First-principles data

Task: estimate the DFT (r2SCAN) result for intermetallic Li9Al4 (C2/m).
Answer: Im ε_inter at ħω = 3 eV 17 and Im ε_inter at ħω = 5 eV 2.7

Q: What does DFT (r2SCAN) give for intermetallic Sc2PtZn2 (Cmmm)?
A: The Im ε_inter at ħω = 0.5 eV is 36, the Im ε_inter at ħω = 0.75 eV is 33, the Im ε_inter at ħω = 1 eV is 37, the Im ε_inter at ħω = 1.25 eV is 27, the Im ε_inter at ħω = 1.5 eV is 18 and the Im ε_inter at ħω = 2 eV is 11.

Q: What does r2SCAN+rVV10 give for the tin telluride Sn3Te4 (C2/m)?
A: The atomic volume is 31.8 Å³/atom.

Task: estimate the r2SCAN+rVV10 result for Br2 Ce1 S2 (C2/m).
Answer: K/G 2.03, vl 2.51 km s⁻¹, transverse sound velocity 1.37 km s⁻¹, Debye-averaged speed of sound 1.53 km s⁻¹, T_Debye 147 K and κph,min 0.30 W/m-K

Q: What does DFT (r2SCAN) give for intermetallic La2PdAu3Sn2 (P3m1)?
A: The volume-normalized absorption cross section of a small nanosphere in water (400–700 nm) is 19 μm²/μm³ and the volume-normalized absorption cross section of a small nanosphere in water (700–1350 nm) is 8.3 μm²/μm³.

Task: estimate the DFT (r2SCAN) result for the cadmium zinc fluoride Cd3ZnF8 (Pm-3m).
Answer: average Bader charge of Cd 1.53 e, average Bader charge of Zn 1.55 e and average Bader charge of F -0.77 e

Task: estimate the DFT (r2SCAN) result for the strontium lanthanum technetium nitride SrLaTcN4 (P21/m).
Answer: conduction-band effective mass along b 0.98 m₀, effective mass of electrons at an angle of 3° to the crystallographic c axis 1.0 m₀ and CB effective mass me* at 3° from the a* direction 6.3 m₀

Task: estimate the DFT (r2SCAN) result for the calcium lanthanum tantalum nitride Ca2LaTaN4 (Pmn21).
Answer: K/G 3.23, vl 4.94 km s⁻¹, transverse sound velocity 2.31 km s⁻¹, Debye-averaged speed of sound 2.60 km s⁻¹, T_Debye 298 K and κph,min 0.79 W/m-K

Q: What does DFT (r2SCAN) give for intermetallic PuGa4 (Imma)?
A: The mean Bader atomic volume of plutonium is 21.4 Å3 and the mean Bader atomic volume of gallium is 18.2 Å3.

Q: What does DFT (r2SCAN) give for Cu7O4(TeO4)2(SO4)2 (P-1)?
A: The DOS at EF is 0.19 per eV per atom.

Task: estimate the DFT (r2SCAN) result for PdAuSn2 (P-3m1).
Answer: elastic constant C11 129 GPa, elastic constant C12 97.7 GPa, elastic constant C13 77.5 GPa, elastic constant C33 163 GPa, elastic constant C44 47.8 GPa and elastic constant C14 3.3 GPa

Q: What does DFT (r2SCAN) give for the gadolinium platinum silicide GdPt2Si (Pnma)?
A: The density of states at the Fermi level with spin-orbit coupling is 0.35 per eV per atom.